TASK gives V_O + F near the interface of m-HfO₂(001) on amorphous SiO₂ (0.7 Å from interface 1 in m-HfO₂) (remark: one site in one model; its rebonding leaves an atom further out short of a bond; the same calculation in HSE06 missed its lab check) a thermodynamic transition level ε(+1/-1) referenced to the valence band maximum of monoclinic HfO₂ of 4.55 eV.